Computed values

compound, symmetry, case, method, remark, result
Laves phase CsBi2, -, -, LDA, "doubtful: the k-mesh, or the interpolation on it, may be too coarse", density of states within about 0.2 eV of the Fermi energy 0.724 states/eV per atom
Cr3Re intermetallic, P4/mmm, -, PET-OMat-S (machine-learned potential), -, "elastic stiffness c44 116.0 GPa; ν_VRH 0.289; speed of sound (longitudinal, polycrystalline) 6.074 km/s; aggregate shear-wave velocity V_S 3.306 km/s; elastic Debye temperature θ_D 472.3 K"
rhombohedral bismuth ferrite, R3c, +1.5% biaxial strain in the (0001) plane, SevenNet-0 (machine-learned potential), -, "strain energy 3.913 meV/atom; average in-plane normal stress (+ tensile, − compressive) 3.231 GPa"
CdHgBe2S4, P3m1, -, HSE06@PBE, -, calculated band gap 1.90 eV
rhombohedral BiAlO3, -, "-3% biaxial strain in the (0001) plane, other dimensions held", RPBE, -, average electron effective mass 0.37 m0
TiHfNbN3 (titanium hafnium niobium nitride), P3m1, on the lattice of TiTaNbN3, r²SCAN, -, density of states within about 0.2 eV of the Fermi energy 0.363 states/eV per atom
GaSbI, P-3m1, -, PBE+D3(BJ), -, volume 28.9 Å³ per atom
MoPtSe4 (molybdenum platinum selenide), P-6m2, at 1.5 GPa, rev-vdW-DF2, -, unit cell dimension a 3.358 Å; lattice parameter c 12.41 Å; ρ 8.313 g/cm^3; nearest-neighbor distance averaged over all atoms 2.553 Å; mean distance d_avg of the 6 nearest atoms from the Pt site 2.556 Å
NiSe (nickel selenide), -, nanosheet, PBEsol, -, density of states within about 0.2 eV of the Fermi energy 1.284 states/eV per atom
Li8TiO6, R-3, -, PET-OMAD-S (machine-learned potential), -, volume 8.2 Å³ per atom
WReO6 (tungsten rhenium oxide), -, "nanosheet, +1.2% biaxial strain in its plane", PET-MAD-S 1.6 (machine-learned potential), without LO-TO splitting, highest optical phonon frequency at Γ 1048 cm-1
ZrSe2 (zirconium diselenide), -, nanosheet, PBE, -, calculated band gap 0.50 eV
Pd9In2Sn intermetallic, P-3m1, -, SCAN, doubtful, density of states within about 0.4 eV of the Fermi energy 0.560 states/eV per atom
β-bismuth arsenate, -, +2% biaxial strain in the (001) plane, AM05, -, hole eff. mass (directional harmonic avg.) 1.079 m0
zinc-blende gallium bismuthide, F-43m, -, PBE+D3, -, volume 32.9 Å³ per atom
Mg5ZnS6 (magnesium zinc sulfide), C2/m, -1% uniaxial strain along [100], WC, -, volume 17.4 Å³ per atom
Ga6PAs5, P3m1, -, PBE0@PBE, -, calculated minimum vertical band gap 2.019 eV
ScInGaAlO6, R3, -, r²SCAN, -, calculated band gap 3.75 eV
In4GaSbAs4, I-4m2, -, PET-OMAD-S (machine-learned potential), -, min. optical phonon freq. at Γ (imag. as negative) 35.55 cm-1
Li2H2SbCl, Pm, -, vdW-DF, -, hole eff. mass (directional harmonic avg.) 0.476 m0
SrRuO3, C2/m, +1% biaxial strain in the (100) plane, PBE, -, longest Ru–neighbour distance in the first coordination sphere 2.019 Å; (100) out-of-plane strain -1.643 %
PtIn2, Fm-3m, -, SCAN, -, density of states within about 0.2 eV of the Fermi energy 0.354 states/eV per atom; Fermi velocity averaged over the Fermi surface 11.92 10⁵ m/s
Sr2ScNbO6 (strontium scandium niobium oxide), I4/m, -, SevenNet-l3i5 (machine-learned potential), without LO-TO splitting, highest optical phonon frequency at Γ 786 cm-1
Ba3HfTi2O9 (barium hafnium titanium oxide), P4/mmm, at 3 GPa, PBEsol, -, calculated minimum vertical band gap 1.924 eV